With DFT (r2SCAN), we obtain for Cr3MnGa2 (P4mm) a density of electronic states g(E) within roughly 0.4 eV on either side of the Fermi level of 0.725 states/eV per atom. With DFT (LDA), we obtain for Sn on the vanadium site (Sn(V)) in tetragonal VW2 (#139) (1 in 9) a density of electronic states g(E) within roughly 0.4 eV on either side of the Fermi level of 0.593 states/eV per atom. With r²SCAN+rVV10, we obtain for cubic Fe7Pt (#229) a density of electronic states g(E) within roughly 0.4 eV on either side of the Fermi level of 0.523 states/eV per atom, a spin polarization P close to the Fermi level of -50.96 % and a largest atomic spin magnetic moment of 2.951 μ_B. Calculations on Ta on the Ti site (Ta(Ti)) in rhombohedral Ti3Ni4 (#148) (1 in 12) with r²SCAN+SOC yield a density of electronic states g(E) within roughly 0.4 eV on either side of the Fermi level of 0.778 states/eV per atom. With DFT (LDA), we obtain for ZrNb3C3 (R3m) a density of electronic states g(E) within roughly 0.4 eV on either side of the Fermi level of 0.560 states/eV per atom. With rVV10, we obtain for Sn on the vanadium site (Sn(V)) in monoclinic NiV2Se6 (#12) (1 in 6) a density of electronic states g(E) within roughly 0.4 eV on either side of the Fermi level of 0.503 states/eV per atom. With DFT (r2SCAN), we obtain for monoclinic Pt5Se7Te3 (#8) a density of electronic states g(E) within roughly 0.4 eV on either side of the Fermi level of 0.282 states/eV per atom. Calculations on hexagonal UIrSn (#189) with DFT-PBEsol yield a density of electronic states g(E) within roughly 0.4 eV on either side of the Fermi level of 1.860 states/eV per atom, a spin polarization P close to the Fermi level of 77.58 % and a largest atomic spin magnetic moment of 1.862 μ_B. Calculations on a neutral Al vacancy (V(Al)) (14-fold site) in tetragonal NdFe4Al8 (#139) (26-atom cell) with rMS-RPBEl yield a density of electronic states g(E) within roughly 0.4 eV on either side of the Fermi level of 0.616 states/eV per atom, a spin polarization P close to the Fermi level of -19.04 %, a M_tot per cell of 19.25 μ_B and a largest atomic spin magnetic moment of 2.775 μ_B. Calculations on a neutral F vacancy (V(F)) in tetragonal LaRhPF (#129) (32-atom cell) with optB88-vdW yield a density of electronic states g(E) within roughly 0.4 eV on either side of the Fermi level of 0.538 states/eV per atom. Calculations on a neutral vanadium-on-Cr antisite (site 1 of 2) in rhombohedral Cr2MoVO6 (#146) (40-atom cell) with DFT-PBEsol yield a density of electronic states g(E) within roughly 0.4 eV on either side of the Fermi level of 0.456 states/eV per atom, a spin polarization P close to the Fermi level of -46.23 %, a M_tot per cell of 4.661 μ_B and a largest atomic spin magnetic moment of 1.793 μ_B. With r²SCAN+rVV10, we obtain for tetragonal MoGeO4 (#109) a density of electronic states g(E) within roughly 0.4 eV on either side of the Fermi level of 0.149 states/eV per atom, a spin polarization P close to the Fermi level of 95.20 % and a largest atomic spin magnetic moment of 1.272 μ_B. Calculations on Pt substituting for Cu in Cu2GeTe3 (Cm) (1 in 10) with hybrid DFT (HSE06) yield a density of electronic states g(E) within roughly 0.4 eV on either side of the Fermi level of 0.189 states/eV per atom. With hybrid DFT (HSE06), we obtain for Ag on the Pt site (Ag(Pt)) in cubic Ti3Pt (#223) (1 in 8) a density of electronic states g(E) within roughly 0.4 eV on either side of the Fermi level of 0.832 states/eV per atom. Calculations on Bi on the Si site (Bi(Si)) in trigonal TiSi2 (#153) (1 in 18) with SOGGA yield a density of electronic states g(E) within roughly 0.4 eV on either side of the Fermi level of 0.388 states/eV per atom. Calculations on Ge substituting for Al in TiMo5Al2 (P-4m2) (1 in 8) with DFT-PBEsol yield a density of electronic states g(E) within roughly 0.4 eV on either side of the Fermi level of 0.593 states/eV per atom. With DFT (r2SCAN), we obtain for L12 TaIr3 (Pm-3m) a density of electronic states g(E) within roughly 0.4 eV on either side of the Fermi level of 0.352 states/eV per atom. Calculations on P substituting for N in Zr2InN (P21/m) (1 in 8) with hybrid DFT (HSE06) yield a density of electronic states g(E) within roughly 0.4 eV on either side of the Fermi level of 0.425 states/eV per atom. Calculations on Ge on the Al site (Ge(Al)) (10-fold site) in orthorhombic PdAl2 (#62) (1 in 16) with rev-vdW-DF2 yield a density of electronic states g(E) within roughly 0.4 eV on either side of the Fermi level of 0.248 states/eV per atom. With DFT (LDA), we obtain for a neutral Ge vacancy (V(Ge)) (next to 2 C and 2 Si) in orthorhombic Ge5Si9C2 (#25) (32-atom cell) a density of electronic states g(E) within roughly 0.4 eV on either side of the Fermi level of 0.135 states/eV per atom. Calculations on Ca substituting for Mg (next to 12 Mg) in Mg7Au (Fm-3m) (1 in 56) with DFT-PBEsol (remark: doubtful) yield a density of electronic states g(E) within roughly 0.4 eV on either side of the Fermi level of 0.476 states/eV per atom. With hybrid DFT (HSE06), we obtain for neutral O at an interstitial site (O(i)) in orthorhombic Pd5Si (#63) (36-atom cell) a density of electronic states g(E) within roughly 0.4 eV on either side of the Fermi level of 0.455 states/eV per atom. With BEEF-vdW, we obtain for a neutral Ir vacancy (5-fold site) in La2Ir3PtSn4 (P-4m2) (30-atom cell) a density of electronic states g(E) within roughly 0.4 eV on either side of the Fermi level of 0.686 states/eV per atom. Calculations on Pt on the Cu site (Pt(Cu)) in trigonal Ni3Cu2Ga (#164) (1 in 12) with DFT (r2SCAN) yield a density of electronic states g(E) within roughly 0.4 eV on either side of the Fermi level of 0.522 states/eV per atom.